Simulation summary

| Crystal | System | Method | Remark | Piezoelectric constant d33,f of a clamped film (along its normal) [pm/V] |
|---|---|---|---|---|
| polar orthorhombic (Pca21) Hf0.5Zr0.5O2 with Mg on 3.12% of the cation sites and compensating vacancies on 1.56% of the O sites | (001) film at -2% biaxial strain, one quasi-random Zr16Hf15MgO63 cell, single domain, axis 1 the long one and 3 along the polarization as counted from fluorite | LDA | not checked against measurements; functionals disagree widely | -1.90 |
| polar orthorhombic (Pca21) Hf0.5Zr0.5O2 with Ba on 3.12% of the cation sites and compensating vacancies on 1.56% of the O sites | (001) film at -2% biaxial strain, one quasi-random Zr16Hf15BaO63 cell, single domain, axis 1 the long one and 3 along the polarization as counted from fluorite | PBEsol | not checked against measurements; functionals disagree widely | -2.43 |
| wurtzite AlN with La on 8.33% of the cation sites | (0001) film at -1% biaxial strain, one quasi-random Al44La4N48 cell, single domain | PBEsol | the same calculation in r2SCAN+rVV10 missed its lab check | 4.29 |
| Y-doped polar orthorhombic HfO$_2$ (Pca2₁) with Y on 6.25% of cation sites and charge-compensating vacancies on 1.56% of O sites | (001) film at +2% biaxial strain, one quasi-random Hf30Y2O63 cell, single domain, axis 1 the long one and 3 along the polarization as counted from fluorite | r2SCAN | not checked against measurements | -5.79 |